Relaxed structures from a DFT study of Hf at the Σ5 (210)[001] symmetric tilt grain boundary in bcc Mo

They can include metastable forms and reference structures, such as a clean host or a free molecule. Learned potentials proposed many of the starting structures, and made any amorphous part.

A slab (1 Hf and 146 Mo atoms), relaxed in r2SCAN with the first 21 atoms held:
147
Lattice="12.6031 0 0 0 7.0453 0 0 0 38.36" pbc="T T F"
Mo 2.376 6.385 17.696
Mo 5.518 6.445 17.735
Mo 8.611 6.407 17.716
Mo 11.773 6.369 17.674
Mo 0.765 4.234 18.107
Mo 3.894 4.19 18.112
Mo 7.087 4.167 18.13
Mo 10.257 4.192 18.113
Mo 11.947 1.785 18.876
Mo 1.913 1.766 19.008
Mo 9.458 1.677 19.153
Mo 4.397 1.759 19.28
Mo 6.964 1.787 19.431
Mo 2.398 4.194 20.187
Mo 5.528 4.236 20.19
Mo 8.638 4.195 20.188
Mo 11.805 4.174 20.171
Mo 0.776 6.447 20.563
Mo 3.915 6.391 20.597
Mo 7.118 6.372 20.633
Mo 10.282 6.41 20.575
Hf 11.759 5.046 6.276
Mo 8.663 4.761 6.45
Mo 5.521 4.891 6.505
Mo 7.059 2.891 7.024
Mo 10.191 2.854 7.014
Mo 0.754 2.797 7.107
Mo 3.957 2.862 7.108
Mo 2.33 0.797 7.726
Mo 5.461 0.815 7.706
Mo 8.632 0.809 7.718
Mo 11.801 0.786 7.694
Mo 3.916 5.686 8.348
Mo 7.038 5.657 8.333
Mo 0.783 5.715 8.392
Mo 10.185 5.676 8.365
Mo 11.794 3.564 9.043
Mo 5.486 3.537 9.117
Mo 8.632 3.541 9.115
Mo 2.344 3.57 9.06
Mo 0.773 1.443 9.779
Mo 3.904 1.429 9.781
Mo 7.064 1.415 9.767
Mo 10.217 1.431 9.764
Mo 2.335 6.353 10.475
Mo 5.482 6.353 10.478
Mo 8.647 6.354 10.508
Mo 11.8 6.365 10.476
Mo 0.768 4.257 11.184
Mo 3.912 4.255 11.193
Mo 7.065 4.255 11.21
Mo 10.217 4.256 11.19
Mo 2.342 2.137 11.888
Mo 5.494 2.129 11.911
Mo 8.638 2.137 11.902
Mo 11.787 2.136 11.884
Mo 0.767 0.03 12.577
Mo 3.92 0.03 12.606
Mo 7.064 0.033 12.622
Mo 10.205 0.03 12.59
Mo 2.343 4.968 13.312
Mo 5.493 4.961 13.325
Mo 8.637 4.955 13.325
Mo 11.789 4.969 13.296
Mo 0.767 2.864 13.961
Mo 3.921 2.862 14
Mo 7.066 2.857 14.024
Mo 10.213 2.86 13.981
Mo 2.351 0.718 14.712
Mo 5.495 0.716 14.74
Mo 8.631 0.712 14.721
Mo 11.792 0.716 14.7
Mo 0.768 5.678 15.413
Mo 3.924 5.686 15.442
Mo 10.213 5.678 15.426
Mo 7.063 5.691 15.472
Mo 8.656 3.548 16.104
Mo 2.324 3.556 16.086
Mo 5.485 3.55 16.11
Mo 11.807 3.553 16.071
Mo 0.763 1.407 16.668
Mo 10.237 1.412 16.7
Mo 3.874 1.424 16.768
Mo 7.079 1.437 16.863
Mo 11.808 1.436 21.444
Mo 2.418 1.424 21.524
Mo 5.529 1.411 21.633
Mo 8.655 1.415 21.606
Mo 0.803 3.544 22.18
Mo 3.968 3.558 22.212
Mo 7.088 3.551 22.226
Mo 10.234 3.553 22.196
Mo 11.829 5.688 22.835
Mo 2.368 5.684 22.859
Mo 5.521 5.679 22.888
Mo 8.68 5.68 22.877
Mo 0.795 0.713 23.564
Mo 3.939 0.714 23.582
Mo 7.102 0.716 23.604
Mo 10.263 0.711 23.569
Mo 2.37 2.858 24.297
Mo 5.522 2.865 24.341
Mo 8.68 2.861 24.326
Mo 11.828 2.856 24.279
Mo 0.795 4.95 24.96
Mo 3.942 4.966 24.992
Mo 7.102 4.965 24.993
Mo 10.257 4.961 24.982
Mo 2.364 0.032 25.695
Mo 5.521 0.029 25.722
Mo 8.683 0.028 25.714
Mo 11.832 0.032 25.681
Mo 0.797 2.138 26.387
Mo 3.942 2.127 26.401
Mo 7.101 2.135 26.417
Mo 10.257 2.126 26.395
Mo 2.371 4.258 27.1
Mo 5.529 4.258 27.125
Mo 8.672 4.256 27.118
Mo 11.826 4.256 27.092
Mo 7.101 6.349 27.824
Mo 0.796 6.351 27.772
Mo 3.958 6.355 27.829
Mo 10.242 6.354 27.822
Mo 2.376 1.412 28.537
Mo 5.536 1.429 28.535
Mo 8.666 1.428 28.53
Mo 11.823 1.411 28.532
Mo 0.798 3.536 29.183
Mo 3.951 3.531 29.197
Mo 10.248 3.53 29.192
Mo 7.1 3.573 29.246
Mo 2.379 5.66 29.972
Mo 5.527 5.703 29.957
Mo 8.673 5.702 29.953
Mo 11.82 5.658 29.968
Mo 0.798 0.775 30.572
Mo 3.968 0.809 30.61
Mo 7.1 0.771 30.575
Mo 10.231 0.808 30.605
Mo 5.474 2.878 31.193
Mo 8.727 2.877 31.19
Mo 2.352 2.889 31.273
Mo 11.847 2.886 31.27
Mo 3.91 4.897 31.801
Mo 10.29 4.897 31.797
Mo 0.796 4.781 31.854

A slab (1 Hf and 145 Mo atoms), relaxed in r2SCAN with the first 21 atoms held:
146
Lattice="12.6031 0 0 0 7.0453 0 0 0 38.36" pbc="T T F"
Mo 2.376 6.385 17.696
Mo 5.518 6.445 17.735
Mo 8.611 6.407 17.716
Mo 11.773 6.369 17.674
Mo 0.765 4.234 18.107
Mo 3.894 4.19 18.112
Mo 7.087 4.167 18.13
Mo 10.257 4.192 18.113
Mo 11.947 1.785 18.876
Mo 1.913 1.766 19.008
Mo 9.458 1.677 19.153
Mo 4.397 1.759 19.28
Mo 6.964 1.787 19.431
Mo 2.398 4.194 20.187
Mo 5.528 4.236 20.19
Mo 8.638 4.195 20.188
Mo 11.805 4.174 20.171
Mo 0.776 6.447 20.563
Mo 3.915 6.391 20.597
Mo 7.118 6.372 20.633
Mo 10.282 6.41 20.575
Mo 5.481 4.863 6.501
Mo 8.651 4.861 6.497
Mo 0.768 2.692 7.139
Mo 3.972 2.865 7.113
Mo 7.067 2.87 7.06
Mo 10.162 2.868 7.109
Mo 2.329 0.792 7.702
Mo 5.486 0.786 7.721
Mo 8.65 0.786 7.717
Mo 11.81 0.793 7.7
Mo 7.067 5.638 8.32
Mo 3.933 5.657 8.335
Mo 10.203 5.659 8.33
Mo 0.767 5.75 8.42
Mo 2.341 3.553 9.048
Mo 11.796 3.554 9.044
Mo 5.494 3.53 9.12
Mo 8.642 3.53 9.116
Mo 0.768 1.428 9.794
Mo 3.904 1.416 9.778
Mo 7.067 1.398 9.782
Mo 10.232 1.417 9.771
Mo 2.331 6.349 10.459
Mo 5.479 6.35 10.503
Mo 8.656 6.35 10.497
Mo 11.806 6.35 10.455
Mo 0.767 4.24 11.177
Mo 3.912 4.248 11.189
Mo 10.224 4.249 11.18
Mo 7.067 4.25 11.216
Mo 2.347 2.128 11.891
Mo 5.497 2.128 11.915
Mo 8.637 2.128 11.91
Mo 11.792 2.127 11.886
Mo 0.77 0.018 12.575
Mo 3.926 0.021 12.604
Mo 7.066 0.026 12.628
Mo 10.209 0.02 12.59
Mo 2.347 4.964 13.306
Mo 5.496 4.954 13.329
Mo 8.637 4.955 13.322
Mo 11.793 4.964 13.296
Mo 7.067 2.85 14.027
Mo 0.768 2.857 13.96
Mo 3.921 2.855 13.999
Mo 10.214 2.856 13.978
Mo 2.351 0.713 14.714
Mo 5.496 0.71 14.736
Mo 8.633 0.708 14.724
Mo 11.792 0.712 14.699
Mo 0.769 5.674 15.411
Mo 3.923 5.681 15.441
Mo 10.214 5.675 15.427
Mo 7.066 5.685 15.47
Mo 5.486 3.544 16.111
Mo 8.66 3.546 16.103
Mo 2.324 3.555 16.085
Mo 11.808 3.55 16.071
Mo 0.764 1.406 16.666
Mo 10.239 1.411 16.7
Mo 3.875 1.421 16.77
Mo 7.082 1.432 16.865
Mo 11.808 1.437 21.437
Mo 2.418 1.424 21.524
Mo 5.529 1.411 21.633
Mo 8.658 1.416 21.601
Mo 0.802 3.543 22.181
Mo 3.968 3.558 22.216
Mo 7.089 3.551 22.227
Mo 10.235 3.555 22.199
Mo 11.831 5.691 22.828
Mo 2.37 5.682 22.858
Mo 5.522 5.678 22.886
Mo 8.681 5.683 22.872
Mo 0.798 0.714 23.57
Mo 3.941 0.713 23.584
Mo 7.101 0.719 23.61
Mo 10.264 0.712 23.568
Mo 2.373 2.855 24.3
Mo 5.523 2.862 24.344
Mo 8.681 2.862 24.318
Mo 11.831 2.857 24.27
Mo 0.798 4.947 24.962
Mo 3.943 4.967 25
Mo 7.101 4.962 24.992
Mo 10.257 4.965 24.98
Mo 2.366 0.027 25.695
Mo 5.521 0.024 25.722
Mo 8.683 0.029 25.709
Mo 11.835 0.032 25.674
Mo 0.805 2.136 26.399
Mo 3.942 2.124 26.402
Mo 7.094 2.138 26.427
Mo 10.258 2.128 26.391
Mo 2.379 4.255 27.095
Mo 5.524 4.256 27.116
Mo 8.672 4.257 27.11
Mo 11.83 4.255 27.085
Mo 0.795 6.351 27.769
Mo 7.106 6.351 27.811
Mo 10.244 6.361 27.814
Mo 3.959 6.368 27.865
Mo 2.365 1.416 28.535
Mo 5.543 1.432 28.537
Mo 8.675 1.433 28.527
Mo 11.818 1.413 28.525
Mo 0.798 3.547 29.185
Mo 3.964 3.49 29.213
Mo 10.248 3.543 29.183
Mo 7.103 3.588 29.243
Mo 2.36 5.625 29.935
Mo 5.57 5.67 29.939
Mo 8.691 5.703 29.939
Mo 11.816 5.662 29.951
Mo 0.792 0.79 30.567
Mo 7.091 0.806 30.554
Mo 10.234 0.816 30.6
Hf 3.934 0.723 30.893
Mo 8.731 2.882 31.199
Mo 5.572 2.963 31.232
Mo 11.829 2.898 31.264
Mo 2.292 2.95 31.321
Mo 0.77 4.835 31.85
Mo 3.95 4.834 31.8
Mo 10.287 4.9 31.794
